Simulation summary

With PBEsol, we obtain for cubic NbRuCoAl [F-43m] a density of states N(E) averaged over approximately EF ± 0.2 eV of 0.559 states/eV per atom, a mean magnitude of the group velocity on the Fermi surface of 2.880 10⁵ m/s, a spin polarisation in the vicinity of the Fermi level of 66.96 %, a Hill shear modulus of 84.00 GPa, a polycrystalline Young's modulus (Hill) of 224.1 GPa and an elastic stiffness constant C11 of 296.3 GPa.
With PBEsol, we obtain for AuCuZn2 [Pmmn] a density of states N(E) averaged over approximately EF ± 0.2 eV of 0.280 states/eV per atom.
With r2SCAN+D4, we obtain for La3Mg4Lu [P4/mmm] a density of states N(E) averaged over approximately EF ± 0.2 eV of 1.029 states/eV per atom.
Calculations on trigonal Ni₂Co₄Al₃ [P-3m1] (with the lattice vectors of Ti₂Co₄Al₃) with r2SCAN yield a density of states N(E) averaged over approximately EF ± 0.2 eV of 0.623 states/eV per atom, a spin polarisation in the vicinity of the Fermi level of -47.04 % and a largest on-site spin moment of 1.613 Bohr magnetons.
Calculations on tetragonal NdPd₂Sn₂ [I4/mmm] with HSE06 (remark: doubtful: the cell isn't fully relaxed) yield a density of states N(E) averaged over approximately EF ± 0.2 eV of 1.023 states/eV per atom, a spin polarisation in the vicinity of the Fermi level of 52.98 % and a largest on-site spin moment of 3.645 Bohr magnetons.
With PBEsol, we obtain for tetragonal AuCu₂Mg [I-4m2] a density of states N(E) averaged over approximately EF ± 0.2 eV of 0.305 states/eV per atom, a mean magnitude of the group velocity on the Fermi surface of 10.60 10⁵ m/s, a Hill shear modulus of 38.08 GPa, a polycrystalline Young's modulus (Hill) of 103.6 GPa, an elastic stiffness constant C11 of 142.9 GPa and an elastic stiffness constant C12 of 114.8 GPa.
Calculations on monoclinic ZrTaSnS₆ [Cm] (biaxially strained by +1% in the (001) plane, cell otherwise fixed) with r2SCAN+D3(BJ) yield a density of states N(E) averaged over approximately EF ± 0.2 eV of 0.264 states/eV per atom, an E_strained − E_unstrained of 1.286 meV atom⁻¹ and an average in-plane normal stress (+ tensile, − compressive) of 0.990 GPa.
Calculations on rhombohedral CoSc₂O [R-3m] (-3% [0001] uniaxial strain) with r2SCAN+rVV10 yield a density of states N(E) averaged over approximately EF ± 0.2 eV of 0.649 states/eV per atom, a mean magnitude of the group velocity on the Fermi surface of 3.286 10⁵ m/s, an E_strained − E_unstrained of 7.988 meV atom⁻¹ and a uniaxial stress σ (positive in tension) of -6.450 GPa.
With vdW-DF3-opt1, we obtain for rhombohedral Ni₂S₃ [R-3] (with the lattice vectors of Ni₂Se₃) a density of states N(E) averaged over approximately EF ± 0.2 eV of 0.647 states/eV per atom.
Calculations on NbVS2Se2 [P-3m1] with LDA yield a density of states N(E) averaged over approximately EF ± 0.2 eV of 0.602 states/eV per atom, a spin polarisation in the vicinity of the Fermi level of -0.70 % and a largest on-site spin moment of 0.168 Bohr magnetons.
With PBEsol, we obtain for BaCa2Sn [Cmcm] (+0.8% biaxial strain in the (001) plane) a density of states N(E) averaged over approximately EF ± 0.2 eV of 0.553 states/eV per atom, an E_strained − E_unstrained of 0.397 meV atom⁻¹ and an average in-plane normal stress (+ tensile, − compressive) of 0.262 GPa.
With PBEsol, we obtain for tetragonal V₇Ni [I4/mmm] a density of states N(E) averaged over approximately EF ± 0.2 eV of 0.966 states/eV per atom.